First-principles data

DD-PBE0 on HSE06 geometries run on ordered Hf0.5Zr0.5O2 [Pc], tantalum atom occupying a hafnium lattice site neighboring an yttrium atom occupying a zirconium lattice site, polar orthorhombic phase, Hf and Zr in alternate (001) planes, charge -1, spin 1/2, about C1 symmetry, nucleus: Zr with 7 O at 2.05 to 2.25 Å, 3.46 Å from the atom with the most spin (remark: hardly checked against measurements for such a metal; the isotropic part is numerically unsure by about 3 MHz; the isotropic part lacks core polarization) finished: ⁹¹Zr Fermi contact term A_iso = -9.32 MHz
DD-PBE0 on HSE06 geometries run on baddeleyite (zirconia), chlorine atom occupying an oxygen lattice site neighboring a nitrogen atom occupying an oxygen lattice site, charge +1, spin 1/2, on the O site with 3 Zr at a mean 2.09 Å and the O site with 3 Zr at a mean 2.09 Å, about C1 symmetry, nucleus: Zr with 6 O at 2.06 to 2.30 Å and 1 N at 2.16 Å, 2.16 Å from the atom with the most spin (remark: this charge is never the stable one; the isotropic part is numerically unsure by about 3 MHz; the isotropic part lacks core polarization) finished: ⁹¹Zr Fermi contact term A_iso = 11.9 MHz
r2SCAN on HSE06 geometries run on zircon-type ZrSiO4, fluorine atom occupying an oxygen lattice site neighboring a nitrogen atom occupying an oxygen lattice site, charge -1, spin 1/2, about Cs symmetry, nucleus: Zr with 7 O at 2.15 to 2.32 Å and 1 F at 2.26 Å, with the most spin (remark: hardly checked against measurements for such a metal; this charge is never the stable one; much of the isotropic part may be the PAW potential's error; the isotropic part is numerically unsure by about 3 MHz; the orbital term is left out, and may be large; the isotropic part lacks core polarization; in a test radical the isotropic part was over 25% off the all-electron value) finished: ⁹¹Zr Fermi contact term A_iso = 175 MHz